- α-cristobalite SiO2 (101) with silanol number αOH = 4.9 nm⁻² (single silanols), surface O atom (bonded to H and Si, and to Hf of the adsorbate; level with the adsorbate-free surface's top heavy atom) beside the adsorbed product of the step O-HfI3* + NH3 → O-HfI2(NH2)* + HI (earlier: HfI4 binds at O-H and loses I as HI), at a coverage of 0.61/nm²: r2SCAN on r2SCAN+rVV10 geometries (remark: the product may have lower forms) Bader charge of O (ground state) -1.47 e, Bader charge of O (with the core hole, counting its charge) -0.90 e